Computed values

Crystal; Space group; Functional; Remark; Surface energy [J/m2]
ZnPt₇(SO₄)₈(120) surface; #2; DFT (r2SCAN); perhaps lowered by a distortion; 0.71
Mg₈Be₇SnTe₁₆(114) surface; #82; DFT (r2SCAN); -; 0.29